DFT results

With r²SCANh, we obtain for NaBa2Cu3S5 in #12 a unit-cell parameter a of 16.538 Å, a unit-cell parameter b of 5.530 Å, a c-axis length of 10.394 Å and an angle β between lattice vectors a and c of 98.48 degrees.
Calculations on Th3P4-type La3S4 with vdW-DF-cx yield a compression modulus of 85 GPa. Experiment gives it a bulk modulus of 74 GPa.